Calculated properties

| formula | space group | case | method | remark | result |
|---|---|---|---|---|---|
| In4N3As | P3m1 | (11-20) surface, 7.3 Å film | r²SCAN | - | specific surface energy 0.74 J/m2 |
| Ag6Al2La | P4/mmm | neutral La vacancy, 36-site supercell | OFR2 | - | density of states within about 0.4 eV of the Fermi energy 0.422 states/eV per atom |
| AuLa2Mg4Ni | Amm2 | - | r²SCAN+SOC | - | density of states within about 0.4 eV of the Fermi energy 0.578 states/eV per atom |
| Cu2LaP2 (100) surface | I4/mmm | thickness t = 11.6 Å | r²SCAN+SOC | - | specific surface energy 1.19 J/m2 |
| Ti2VSi3 | Amm2 | (010) surface, 7.5 Å film | PBEsol | - | density of states within about 0.2 eV of the Fermi energy 0.711 states/eV per atom |
| YZnRhGe2 | I-4m2 | (100) surface, 4.0 Å film | LDA | - | work function Φ 4.21 eV |
| Hf2RhZn (110) surface | P4/mmm | thickness t = 9.3 Å | HSE06 | doubtful: it includes the strain energy of another functional's geometry | specific surface energy 1.71 J/m2 |
| Y2CrAgC | P4/mmm | Lu substituting for Y, 1 in 12 | MS1 | doubtful: it includes the strain energy of another functional's geometry | energy of substitution 0.10 eV |
| F6Fr2RhTl (110) surface | Fm-3m | thickness t = 13.1 Å | r²SCAN | - | ionization potential (IP) 5.03 eV |
| AgP2S6V | - | neutral antisite P on the S sublattice (site 2 of 3) in a sheet, 20-site supercell | LDA | not the ground state; doubtful | density of states within about 0.4 eV of the Fermi energy 0.399 states/eV per atom; spin polarization near EF 8.45 %; total magnetic moment per cell 0.649 μB; maximum local spin moment 1.118 μB |
| CaO4Cl2 | Ccce | sheet, 1 layer | HSE06+D3 | - | cleavage energy 0.19 J/m2 |
| Mo6NbV | Amm2 | substitutional Hf impurity at the Nb site, 1 out of 4 | OFR2 | - | density of states within about 0.4 eV of the Fermi energy 0.551 states/eV per atom |
| Ir7Mo | Fm-3m | neutral antisite Mo on the Ir sublattice (next to 12 Ir), Ir-rich environment, 32 atoms per supercell | PBEsol | doubtful | formation energy 0.04 eV |
| AlInLi2Se4 | I-42m | neutral antisite Al on the Li sublattice, 40-site supercell | HSE06 | - | theoretical widest DOS gap near the Fermi level EF 2.265 eV; theoretical electronic gap between occupied and empty levels 0.000 eV |
| Al2Mn3Re | Amm2 | - | MACE-MPA-0 (machine-learned potential) | - | isotropic shear modulus μ (Hill approximation) 92.87 GPa; VRH Young's modulus 235.8 GPa; largest normal-mode wavenumber at the simulation cell's Brillouin-zone center 296.7 cm-1; mixing energy relative to Mn2Al and Re2Al in the I4/mmm structure 3.84 meV/atom; ν_VRH 0.269; polycrystalline longitudinal sound velocity 5.747 km s⁻¹ |
| Bi2Sr3 | R-3c | neutral interstitial H, 30-site supercell | HSE06 | doubtful | theoretical widest DOS gap near the Fermi level EF 0.506 eV |
| S3Ti | P21/m | substitutional Al impurity at the S site (site 2 of 3), 1 out of 24 | r²SCAN+D3(BJ) | - | lattice constant a 4.964 angstrom; b 3.399 angstrom; c-axis lattice parameter 8.707 angstrom; average distance from the dopant atom to the nearest neighboring atom 2.186 angstrom; change in cell volume per atom -0.346 % |
| Na4MoN2O2 | P-1 | - | PBEsol+DMFT | - | largest long-lived d-shell local moment in the paramagnetic state 0.047 μB; maximum instantaneous local moment of a d shell 1.636 μB |
| CdMgO2 | I-42d | neutral O vacancy, pure-element reservoirs, 32-atom supercell | HSE06 | - | formation energy 3.74 eV |
| GeMn2Ni3 | R-3m | neutral antisite Ni on the Ge sublattice, 24-site supercell | r²SCAN | - | density of states within about 0.4 eV of the Fermi energy 0.641 states/eV per atom; spin polarization near EF -33.35 %; total magnetic moment per cell 37.26 μB; maximum local spin moment 4.036 μB |
| GeHfTe (100) surface | P4/nmm | thickness t = 5.8 Å | rev-vdW-DF2 | doubtful: it includes the strain energy of another functional's geometry | specific surface energy 1.41 J/m2 |
| Al3Nb2Ru | - | (10-10)-oriented slab, approximately 13 Å thick, indexed in the ordered unit cell, with Ti on the outermost Al sites | HISS+SOC | - | theoretical VBM–CBM gap 0.00 eV |
| GeNi2Zn2 | P-3m1 | - | LDA | - | density of states within about 0.2 eV of the Fermi energy 0.436 states/eV per atom |
| MgTe (100) surface | P42/mnm | thickness t = 7.8 Å | HSEsol | - | electron affinity χ 2.96 eV |
| Pt3V | Pm-3m | substitutional Ga impurity at the vanadium site, 1 out of 8 | PBEsol | - | density of states within about 0.4 eV of the Fermi energy 0.954 states/eV per atom; spin polarization near EF 59.78 %; total magnetic moment per cell 7.964 μB; maximum local spin moment 1.391 μB |
| HfZr4TiN6 | P4mm | Se substituting for N (site 6 of 6), 1 in 24 | HSE12s | - | density of states within about 0.4 eV of the Fermi energy 0.300 states/eV per atom |
| Ta3W3C2N4 | P3m1 | O substituting for N (site 3 of 4), 1 in 16 | HSE12s | - | density of states within about 0.4 eV of the Fermi energy 0.190 states/eV per atom |
| AlAsInSb (110) surface | Pmn21 | thickness t = 11.2 Å | LDA | - | electron affinity χ 4.05 eV |
| Pd3Pt3Y2 | Pmmm | - | HSE06 | - | density of states within about 0.4 eV of the Fermi energy 0.425 states/eV per atom |
| S8SnTi2Zr | P2/m | - | GFN1-xTB (tight binding) | doubtful: it relaxed to a cell whose proportions differ from the given one's by over 8% | theoretical electronic gap between occupied and empty levels 0.000 eV |
| C2GeSnTi4 | P-6m2 | substitutional In impurity at the Sn site, 1 out of 4 | optB86b-vdW | doubtful: it includes the strain energy of another functional's geometry | energy of substitution 0.13 eV |
| Ag6HgInMg4 | P2/m | - | GAM | - | density of states within about 0.4 eV of the Fermi energy 0.267 states/eV per atom |